Calculated properties

DFT (r2SCAN) run on HfMoAl6 (P4/mmm), (112) surface finished: work function = 4.27 eV
hybrid DFT (HSE06) run on ZrOSe (P213) finished: calculated band gap = 2.95 eV
hybrid DFT (HSE06) run on Tl2WO4 (P-3m1) finished: volume = 21.2 Å³/atom
DFT (r2SCAN) run on HfZr5N5 (C2/m) finished: volume = 13.1 Å³/atom
DFT (r2SCAN) run on Ti3Cu4Al2 (P-3m1) finished: formation energy = -0.29 eV/atom
DFT (r2SCAN) run on In2Al4O9 (P-3c1) finished: bulk modulus = 224 GPa
r²SCAN+rVV10 run on La5RuTe4 (I4/m), (310) facet finished: surface energy = 0.60 J/m2
r²SCAN+D4 run on 2H-WTe2 (P63/mmc) finished: bulk modulus = 38 GPa
hybrid DFT (HSE06) run on K2NiF4-type Ba2ZrO4 finished: calculated band gap = 4.61 eV
r²SCAN+rVV10 run on V5Ge3 (I4/mcm), (211) facet finished: surface energy = 2.22 J/m2
DFT (r2SCAN) run on ThHfN2 (R-3m), (10-17) facet finished: work function = 2.39 eV
r²SCANh run on Zn2SiO4 (I-42d) finished: net magnetic moment = 0.00 μB/atom